Within r²SCAN, Br2Li5N in No. 71 is found to have a vibrational Helmholtz free energy at 50 K of 54 meV per atom, a vibrational Helmholtz free energy at 100 K of 51 meV per atom, a vibrational Helmholtz free energy at 200 K of 37 meV per atom, a vibrational Helmholtz free energy at 298 K of 15 meV per atom, a vibrational Helmholtz free energy at 600 K of -91 meV per atom and a vibrational Helmholtz free energy at 1000 K of -289 meV per atom.
Within r²SCAN, B6BaF2O24Si3Y6 in No. 156 is found to have a vibrational Helmholtz free energy at 50 K of 94 meV per atom, a vibrational Helmholtz free energy at 100 K of 93 meV per atom, a vibrational Helmholtz free energy at 200 K of 87 meV per atom, a vibrational Helmholtz free energy at 298 K of 75 meV per atom, a vibrational Helmholtz free energy at 600 K of 8 meV per atom and a vibrational Helmholtz free energy at 1000 K of -133 meV per atom.
double perovskite CoMnNd2O6 was studied in r2SCAN+U, where its vibrational Helmholtz free energy at 50 K equals 62 meV per atom, its vibrational Helmholtz free energy at 100 K equals 60 meV per atom, its vibrational Helmholtz free energy at 200 K equals 51 meV per atom, its vibrational Helmholtz free energy at 298 K equals 34 meV per atom, its vibrational Helmholtz free energy at 600 K equals -55 meV per atom and its vibrational Helmholtz free energy at 1000 K equals -228 meV per atom.
yttrium copper tungsten oxide (YCuW2O8) in No. 13 was studied in r²SCAN, where its vibrational Helmholtz free energy at 50 K equals 67 meV per atom, its vibrational Helmholtz free energy at 100 K equals 65 meV per atom, its vibrational Helmholtz free energy at 200 K equals 53 meV per atom, its vibrational Helmholtz free energy at 298 K equals 35 meV per atom, its vibrational Helmholtz free energy at 600 K equals -58 meV per atom and its vibrational Helmholtz free energy at 1000 K equals -236 meV per atom.
Hf2ZrNi4Sb4 in I-42m was studied in r²SCAN, where its vibrational Helmholtz free energy at 50 K equals 31 meV per atom, its vibrational Helmholtz free energy at 100 K equals 27 meV per atom, its vibrational Helmholtz free energy at 200 K equals 9 meV per atom, its vibrational Helmholtz free energy at 298 K equals -20 meV per atom, its vibrational Helmholtz free energy at 600 K equals -151 meV per atom and its vibrational Helmholtz free energy at 1000 K equals -386 meV per atom.
Within r2SCAN+U, Ba2MnO8P2 in No. 14 is found to have a vibrational Helmholtz free energy at 50 K of 77 meV per atom, a vibrational Helmholtz free energy at 100 K of 75 meV per atom, a vibrational Helmholtz free energy at 200 K of 62 meV per atom, a vibrational Helmholtz free energy at 298 K of 43 meV per atom, a vibrational Helmholtz free energy at 600 K of -50 meV per atom and a vibrational Helmholtz free energy at 1000 K of -227 meV per atom.
TlAgS in Pnma was studied in r²SCAN, where its vibrational Helmholtz free energy at 50 K equals 16 meV per atom, its vibrational Helmholtz free energy at 100 K equals 5 meV per atom, its vibrational Helmholtz free energy at 200 K equals -32 meV per atom, its vibrational Helmholtz free energy at 298 K equals -80 meV per atom, its vibrational Helmholtz free energy at 600 K equals -271 meV per atom and its vibrational Helmholtz free energy at 1000 K equals -584 meV per atom.
Within r²SCAN, α-ZrSi in Pnma is found to have a vibrational Helmholtz free energy at 50 K of 47 meV per atom, a vibrational Helmholtz free energy at 100 K of 45 meV per atom, a vibrational Helmholtz free energy at 200 K of 35 meV per atom, a vibrational Helmholtz free energy at 298 K of 15 meV per atom, a vibrational Helmholtz free energy at 600 K of -87 meV per atom and a vibrational Helmholtz free energy at 1000 K of -280 meV per atom.
barium silver zirconium sulfide (BaAg2ZrS4) in No. 23 was studied in r2SCAN+rVV10, where its vibrational Helmholtz free energy at 50 K equals 29 meV per atom, its vibrational Helmholtz free energy at 100 K equals 23 meV per atom, its vibrational Helmholtz free energy at 200 K equals -2 meV per atom, its vibrational Helmholtz free energy at 298 K equals -37 meV per atom, its vibrational Helmholtz free energy at 600 K equals -188 meV per atom and its vibrational Helmholtz free energy at 1000 K equals -447 meV per atom.
Within r²SCAN, EuO8RbS2 in No. 15 is found to have a vibrational Helmholtz free energy at 50 K of 86 meV per atom, a vibrational Helmholtz free energy at 100 K of 83 meV per atom, a vibrational Helmholtz free energy at 200 K of 72 meV per atom, a vibrational Helmholtz free energy at 298 K of 53 meV per atom, a vibrational Helmholtz free energy at 600 K of -36 meV per atom and a vibrational Helmholtz free energy at 1000 K of -205 meV per atom.
CsCa(N3)3·H2O in No. 2 was studied in r²SCAN, where its vibrational Helmholtz free energy at 50 K equals 127 meV per atom, its vibrational Helmholtz free energy at 100 K equals 124 meV per atom, its vibrational Helmholtz free energy at 200 K equals 111 meV per atom, its vibrational Helmholtz free energy at 298 K equals 91 meV per atom, its vibrational Helmholtz free energy at 600 K equals -1 meV per atom and its vibrational Helmholtz free energy at 1000 K equals -171 meV per atom.
bismuth manganese indium oxide (BiMnInO6) in No. 163 was studied in r2SCAN+U, where its vibrational Helmholtz free energy at 50 K equals 68 meV per atom, its vibrational Helmholtz free energy at 100 K equals 67 meV per atom, its vibrational Helmholtz free energy at 200 K equals 59 meV per atom, its vibrational Helmholtz free energy at 298 K equals 43 meV per atom, its vibrational Helmholtz free energy at 600 K equals -40 meV per atom and its vibrational Helmholtz free energy at 1000 K equals -205 meV per atom.
potassium plutonium oxide (K2Pu2O7) in No. 15 was studied in r²SCAN, where its vibrational Helmholtz free energy at 50 K equals 51 meV per atom, its vibrational Helmholtz free energy at 100 K equals 48 meV per atom, its vibrational Helmholtz free energy at 200 K equals 34 meV per atom, its vibrational Helmholtz free energy at 298 K equals 11 meV per atom, its vibrational Helmholtz free energy at 600 K equals -99 meV per atom and its vibrational Helmholtz free energy at 1000 K equals -301 meV per atom.
Within r²SCAN, europium iron phosphide (EuFe4P12) in No. 204 is found to have a vibrational Helmholtz free energy at 50 K of 56 meV per atom, a vibrational Helmholtz free energy at 100 K of 55 meV per atom, a vibrational Helmholtz free energy at 200 K of 47 meV per atom, a vibrational Helmholtz free energy at 298 K of 32 meV per atom, a vibrational Helmholtz free energy at 600 K of -56 meV per atom and a vibrational Helmholtz free energy at 1000 K of -229 meV per atom.
Within r2SCAN+rVV10, PtSe2 (platinum diselenide) in No. 166 is found to have a vibrational Helmholtz free energy at 50 K of 30 meV per atom, a vibrational Helmholtz free energy at 100 K of 26 meV per atom, a vibrational Helmholtz free energy at 200 K of 7 meV per atom, a vibrational Helmholtz free energy at 298 K of -23 meV per atom, a vibrational Helmholtz free energy at 600 K of -158 meV per atom and a vibrational Helmholtz free energy at 1000 K of -396 meV per atom.
Within r2SCAN+rVV10, CuIn3P2Te2 in No. 115 is found to have a vibrational Helmholtz free energy at 50 K of 29 meV per atom, a vibrational Helmholtz free energy at 100 K of 23 meV per atom, a vibrational Helmholtz free energy at 200 K of 0.0 meV per atom, a vibrational Helmholtz free energy at 298 K of -34 meV per atom, a vibrational Helmholtz free energy at 600 K of -181 meV per atom and a vibrational Helmholtz free energy at 1000 K of -436 meV per atom.
Within r²SCAN, magnesium tin fluoride (MgSnF4) in No. 2 is found to have a vibrational Helmholtz free energy at 50 K of 47 meV per atom, a vibrational Helmholtz free energy at 100 K of 44 meV per atom, a vibrational Helmholtz free energy at 200 K of 31 meV per atom, a vibrational Helmholtz free energy at 298 K of 8 meV per atom, a vibrational Helmholtz free energy at 600 K of -102 meV per atom and a vibrational Helmholtz free energy at 1000 K of -304 meV per atom.
Within r²SCAN, beta-strontium imide is found to have a vibrational Helmholtz free energy at 50 K of 118 meV per atom, a vibrational Helmholtz free energy at 100 K of 116 meV per atom, a vibrational Helmholtz free energy at 200 K of 104 meV per atom, a vibrational Helmholtz free energy at 298 K of 85 meV per atom, a vibrational Helmholtz free energy at 600 K of -8 meV per atom and a vibrational Helmholtz free energy at 1000 K of -181 meV per atom.
thorium ruthenium silicide (ThRu2Si2) in No. 139 was studied in r²SCAN, where its vibrational Helmholtz free energy at 50 K equals 42 meV per atom, its vibrational Helmholtz free energy at 100 K equals 39 meV per atom, its vibrational Helmholtz free energy at 200 K equals 24 meV per atom, its vibrational Helmholtz free energy at 298 K equals -1 meV per atom, its vibrational Helmholtz free energy at 600 K equals -117 meV per atom and its vibrational Helmholtz free energy at 1000 K equals -330 meV per atom.
O6SrTeV in No. 163 was studied in r²SCAN, where its vibrational Helmholtz free energy at 50 K equals 69 meV per atom, its vibrational Helmholtz free energy at 100 K equals 67 meV per atom, its vibrational Helmholtz free energy at 200 K equals 58 meV per atom, its vibrational Helmholtz free energy at 298 K equals 41 meV per atom, its vibrational Helmholtz free energy at 600 K equals -45 meV per atom and its vibrational Helmholtz free energy at 1000 K equals -215 meV per atom.
Within r2SCAN+rVV10, AgAlSiTe4 in No. 82 is found to have a vibrational Helmholtz free energy at 50 K of 28 meV per atom, a vibrational Helmholtz free energy at 100 K of 21 meV per atom, a vibrational Helmholtz free energy at 200 K of -4 meV per atom, a vibrational Helmholtz free energy at 298 K of -40 meV per atom, a vibrational Helmholtz free energy at 600 K of -193 meV per atom and a vibrational Helmholtz free energy at 1000 K of -456 meV per atom.
aluminum tin oxide (Al2SnO4) in No. 40 was studied in r²SCAN, where its vibrational Helmholtz free energy at 50 K equals 78 meV per atom, its vibrational Helmholtz free energy at 100 K equals 76 meV per atom, its vibrational Helmholtz free energy at 200 K equals 68 meV per atom, its vibrational Helmholtz free energy at 298 K equals 52 meV per atom, its vibrational Helmholtz free energy at 600 K equals -29 meV per atom and its vibrational Helmholtz free energy at 1000 K equals -189 meV per atom.
Within r²SCAN, Zr3Al2 in P42/mnm is found to have a vibrational Helmholtz free energy at 50 K of 36 meV per atom, a vibrational Helmholtz free energy at 100 K of 32 meV per atom, a vibrational Helmholtz free energy at 200 K of 16 meV per atom, a vibrational Helmholtz free energy at 298 K of -11 meV per atom, a vibrational Helmholtz free energy at 600 K of -136 meV per atom and a vibrational Helmholtz free energy at 1000 K of -361 meV per atom.
the Mg-Al compound Mg2Al17 in No. 166 was studied in r²SCAN, where its vibrational Helmholtz free energy at 50 K equals 38 meV per atom, its vibrational Helmholtz free energy at 100 K equals 35 meV per atom, its vibrational Helmholtz free energy at 200 K equals 19 meV per atom, its vibrational Helmholtz free energy at 298 K equals -6 meV per atom, its vibrational Helmholtz free energy at 600 K equals -127 meV per atom and its vibrational Helmholtz free energy at 1000 K equals -345 meV per atom.
YInBr6 in C2 was studied in r2SCAN+rVV10, where its vibrational Helmholtz free energy at 50 K equals 19 meV per atom, its vibrational Helmholtz free energy at 100 K equals 11 meV per atom, its vibrational Helmholtz free energy at 200 K equals -19 meV per atom, its vibrational Helmholtz free energy at 298 K equals -60 meV per atom, its vibrational Helmholtz free energy at 600 K equals -231 meV per atom and its vibrational Helmholtz free energy at 1000 K equals -517 meV per atom.
YScO3 in P63cm was studied in r²SCAN, where its vibrational Helmholtz free energy at 50 K equals 65 meV per atom, its vibrational Helmholtz free energy at 100 K equals 64 meV per atom, its vibrational Helmholtz free energy at 200 K equals 56 meV per atom, its vibrational Helmholtz free energy at 298 K equals 41 meV per atom, its vibrational Helmholtz free energy at 600 K equals -41 meV per atom and its vibrational Helmholtz free energy at 1000 K equals -207 meV per atom.
BiO6PZn2 in No. 62 was studied in r²SCAN, where its vibrational Helmholtz free energy at 50 K equals 72 meV per atom, its vibrational Helmholtz free energy at 100 K equals 70 meV per atom, its vibrational Helmholtz free energy at 200 K equals 59 meV per atom, its vibrational Helmholtz free energy at 298 K equals 41 meV per atom, its vibrational Helmholtz free energy at 600 K equals -49 meV per atom and its vibrational Helmholtz free energy at 1000 K equals -223 meV per atom.
Within r2SCAN+U, Fe3O16P2 in No. 12 is found to have a vibrational Helmholtz free energy at 50 K of 79 meV per atom, a vibrational Helmholtz free energy at 100 K of 77 meV per atom, a vibrational Helmholtz free energy at 200 K of 68 meV per atom, a vibrational Helmholtz free energy at 298 K of 51 meV per atom, a vibrational Helmholtz free energy at 600 K of -35 meV per atom and a vibrational Helmholtz free energy at 1000 K of -202 meV per atom.
Within r²SCAN, ordered CuAlTe0.5Se1.5 in No. 5 is found to have a vibrational Helmholtz free energy at 50 K of 32 meV per atom, a vibrational Helmholtz free energy at 100 K of 28 meV per atom, a vibrational Helmholtz free energy at 200 K of 8 meV per atom, a vibrational Helmholtz free energy at 298 K of -23 meV per atom, a vibrational Helmholtz free energy at 600 K of -159 meV per atom and a vibrational Helmholtz free energy at 1000 K of -400 meV per atom.
norbergite-type BFe3O6 was studied in r2SCAN+U, where its vibrational Helmholtz free energy at 50 K equals 83 meV per atom, its vibrational Helmholtz free energy at 100 K equals 82 meV per atom, its vibrational Helmholtz free energy at 200 K equals 77 meV per atom, its vibrational Helmholtz free energy at 298 K equals 65 meV per atom, its vibrational Helmholtz free energy at 600 K equals -5 meV per atom and its vibrational Helmholtz free energy at 1000 K equals -150 meV per atom.
Within r²SCAN, strontium calcium tungsten oxide (Sr2CaWO6) in No. 14 is found to have a vibrational Helmholtz free energy at 50 K of 58 meV per atom, a vibrational Helmholtz free energy at 100 K of 56 meV per atom, a vibrational Helmholtz free energy at 200 K of 45 meV per atom, a vibrational Helmholtz free energy at 298 K of 25 meV per atom, a vibrational Helmholtz free energy at 600 K of -73 meV per atom and a vibrational Helmholtz free energy at 1000 K of -259 meV per atom.
Within r2SCAN+U, cubic quadruple perovskite Mn7O12Sr is found to have a vibrational Helmholtz free energy at 50 K of 63 meV per atom, a vibrational Helmholtz free energy at 100 K of 62 meV per atom, a vibrational Helmholtz free energy at 200 K of 54 meV per atom, a vibrational Helmholtz free energy at 298 K of 39 meV per atom, a vibrational Helmholtz free energy at 600 K of -45 meV per atom and a vibrational Helmholtz free energy at 1000 K of -212 meV per atom.